Simulation summary

[r²SCAN] BaPb6Sn2 [P4/mmm]: density = 8.98 g/cm^3, ΔE vs. competing phases = 26 meV/atom, crystal binding energy relative to isolated atoms = 3.04 eV atom⁻¹, total density of states (TDOS) at E_F = 0.41 per eV per atom
[LDA] Rh3P2 [P-4m2]: density = 9.19 g/cm^3, ΔE vs. competing phases = 61 meV/atom, total density of states (TDOS) at E_F = 0.47 per eV per atom
[r2SCAN+rVV10] Cs2TiGe3O9 [P63/m]: density = 4.85 g/cm^3, ΔE vs. competing phases = -22 meV/atom, crystal binding energy relative to isolated atoms = 5.23 eV atom⁻¹
[r²SCAN] Cs5Te3 [I4/m]: density = 4.37 g/cm^3, ΔE vs. competing phases = -7 meV/atom, crystal binding energy relative to isolated atoms = 2.49 eV atom⁻¹